Computed values

- Ta2NbW3 in Cmmm, neutral Nb antisite on the W site (Nb_W) (next to 2 Nb and 6 Ta), 36-atom simulation cell: r²SCAN density of states within about 0.4 eV of the Fermi level 0.746 states/eV per atom
- HfFeP in Pnma, (100) slab, 9.3 Å thick layer: HSE calculated band gap 0.00 eV
- BaIn2Sb in P4mm, neutral In-on-Ba antisite, 32-atom cell, from the pure elements: GGA-PBEsol formation energy 2.46 eV
- ZrIr2In in I4/mmm, Al-for-In substitution (Al_In), on 1 of 8 sublattice sites: BLYP (remark: doubtful: it includes the strain energy of another functional's geometry) substitution energy -1.71 eV
- In2Sb4Te9 in Cm, two-dimensional crystal, 2 monolayers: r2SCAN+D4 (remark: doubtful) ionization potential 5.19 eV
- SrLaGaO4 in I4mm: SevenNet-l3i5 (machine-learned potential) volume 13.7 Å³/atom
- Ir2InO6 in P-31m, (11-20) slab, 10.2 Å thick layer: GGA-PBEsol (remark: doubtful: the cells may differ in a second way, such as a distortion that only some of them made, so their differences needn't come from the stated change) density of states within about 0.2 eV of the Fermi level 0.454 states/eV per atom, largest spin moment on one atom 0.000 μB
- YScAg4 in Cmmm, (100) slab, 10.2 Å thick layer: HSE work function 3.77 eV
- A15 Nb3Ir, Pt-for-Ir substitution (Pt_Ir), 25% Pt-doped: r²SCAN density of states within about 0.4 eV of the Fermi level 0.776 states/eV per atom
- Ca4Sn2N in I41/amd, (001) slab, 14.3 Å thick layer: HSE (remark: doubtful: it includes the strain energy of another functional's geometry) surface energy 0.57 J/m2
- TaTi3P4 in C2: r²SCAN mean distance from Ti to its 6 nearest neighbours 2.522 Å, mean distance from Ta to its 6 nearest neighbours 2.529 Å
- Zr4RhGa in I422, (100) slab, 9.9 Å thick layer: GGA-PBEsol density of states within about 0.2 eV of the Fermi level 1.059 states/eV per atom
- Mg2ZnO3 in Ama2, Cl-for-O substitution (Cl_O) (site 1 of 3), on 1 of 12 sublattice sites: r²SCAN calculated widest gap near the Fermi level 2.493 eV, calculated gap between filled and empty levels 0.000 eV
- Co10NiPtAl4 in Imm2: WC (remark: doubtful: it includes the strain energy of another functional's geometry) formation energy -0.26 eV/atom
- Mg5Sc3 in Cmmm, neutral Sc vacancy (8-fold site), 32-atom cell: LDA density of states within about 0.4 eV of the Fermi level 0.893 states/eV per atom
- RhSn2 in Fm-3m: r²SCAN calculated band gap 0.00 eV [expt.: RhSn2 (C16, I4/mcm): band gap = 0 eV (a metal, no gap)]
- Hf2TaS4Te2 in P3m1, Sb-for-Ta substitution (Sb_Ta), on 1 of 4 sublattice sites: r2SCAN+D3(BJ) density of states within about 0.4 eV of the Fermi level 0.285 states/eV per atom
- MgIrZn in C2/m, neutral Ir antisite on the Mg site (Ir_Mg), 36-atom simulation cell: HSE density of states within about 0.4 eV of the Fermi level 0.387 states/eV per atom
- Ti2Si in P-62m, (10-10) slab, 17.7 Å thick layer: r²SCAN density of states within about 0.2 eV of the Fermi level 0.751 states/eV per atom
- CaYPd8B2 in P-31m: r²SCAN density of states within about 0.4 eV of the Fermi level 0.281 states/eV per atom
- SrCaAu2Sn2 in P-3m1, (11-20) slab, 4.8 Å thick layer: r²SCAN calculated band gap 0.00 eV
- ordered ZrIn0.5Al0.5 in P4/mmm: r²SCAN lattice constant a 3.075 Å, lattice constant c 8.714 Å
- SrHfO3 in Cmcm, Ba-for-Sr substitution (Ba_Sr) (8-fold site), on 1 of 8 sublattice sites: GGA-PBEsol substitution energy 0.07 eV
- TaMo5 in P-3m1: r2SCAN+SOC (remark: doubtful: it includes the strain energy of another functional's geometry) formation energy -0.09 eV/atom
- SnC in R-3m, (11-20) slab, 3.5 Å thick layer: LDA surface energy 0.89 J/m2
- YAsS in Pnma, (010) slab, 5.7 Å thick layer: HSE work function 4.80 eV
- BaTiPt in P4/nmm, (101) slab, 11.6 Å thick layer: r²SCAN work function 3.07 eV
- Rh4Bi3PS4 in R3: SCAN+rVV10 onset of strong absorption (10 per μm) 1.231 eV, reflectance at 589 nm 50.44 %, refractive index at 589 nm 4.266, extinction coefficient at 589 nm 2.588, refractive index at 193 nm 1.316, extinction coefficient at 193 nm 1.893
- ScSi2TaO8 in I-4, neutral O vacancy defect (Vac_O) (site 2 of 2), 24-atom supercell, elemental reference states: SCAN+rVV10 (remark: doubtful: it includes the strain energy of another functional's geometry) formation energy 6.05 eV
- Ta5W3 in P4/mmm: r2SCAN+SOC density of states within about 0.4 eV of the Fermi level 0.897 states/eV per atom
- KNaCuAs in P21/m, Ag substituting for Cu, 1 in 8: HSE (remark: doubtful: it includes the strain energy of another functional's geometry) substitution energy 0.07 eV
- SrZnGa in Imm2: rev-vdW-DF2 density of states within about 0.4 eV of the Fermi level 0.451 states/eV per atom